First-principles data

At the CHGNet 0.3.0 (machine-learned potential) level, beta-HgS shows a longitudinal speed of sound in a polycrystal of 3.297 km/s, a transverse speed of sound in a polycrystal of 1.393 km/s and an elastic Debye temperature of 156.4 K. Measurements on HgS (cinnabar, P3121) find a longitudinal speed of sound of 2.4 km/s and a transverse speed of sound of 1.27 km/s. Measurements on HgS (phase not stated) find a Debye temperature of 152 K (calorimetric, extrapolated to 0 K).